Calculated properties

Calculations on the Va_Au[0] defect in chromium gold selenide (CrAuSe4) (space group P2/m) (periodic cell with 24 atoms) with M06 yield a calculated gap between the highest occupied and lowest unoccupied levels of 0.000 eV.
Calculations on the Li_Cu defect in scandium copper oxide (Sc6Cu2O) (space group P2_1/c) (1-in-8 replacement) with optB88-vdW yield a calculated gap between the highest occupied and lowest unoccupied levels of 0.000 eV.
With HSE06, we obtain for the Cl_S defect (next to 1 Ag, 2 Y and 1 Zr) in yttrium silver zirconium sulfide (YAgZrS4) (space group Imma) (1-in-16 replacement) a calculated gap between the highest occupied and lowest unoccupied levels of 0.000 eV.
With PBEsol+D3(BJ), we obtain for the Si_C[0] defect in SnSi6C (space group P1) (periodic cell with 32 atoms) a calculated gap between the highest occupied and lowest unoccupied levels of 0.000 eV.